Simulation summary

With ωB97X-D3(BJ), we obtain for the gas-phase reaction Cu(iPrNC(CH3)NiPr) + AlI$_3$ ⟶ CuI + Al(iPrNC(CH3)NiPr)I2 (iPr-amd: N,N'-diisopropylacetamidinate) a Cu–N bond distance (reacting bond, first reactant) of 2.02 Å, a Mayer bond order of the reacting Cu-N bond in the first reactant of 0.97, a Cu partial charge in the first reactant (Hirshfeld scheme) of 0.36 e, a length of the aluminum–iodine bond that reacts in the second reactant of 2.43 Å, a Mayer's bond order for the reacting aluminum-iodine bond in the second-listed reactant of 1.29 and a Hirshfeld charge at the Al center of the second reactant of 0.35 e.

With ωB97X-D3(BJ), we obtain for the gas-phase protolysis Cu(iPr-amd) + CH3CH(CH3)OH → Cu(CH3CH(CH3)O) + HiPr-amd (HiPr-amd: N,N'-diisopropylacetamidine, iPr-amd: N,N'-diisopropylacetamidinate) a Cu–N bond distance (reacting bond, first reactant) of 2.02 Å, a Mayer bond order of the reacting Cu-N bond in the first reactant of 0.97, a Cu partial charge in the first reactant (Hirshfeld scheme) of 0.36 e, a length of the hydrogen–oxygen bond that reacts in the second reactant of 0.96 Å and a Mayer's bond order for the reacting hydrogen-oxygen bond in the second-listed reactant of 0.98.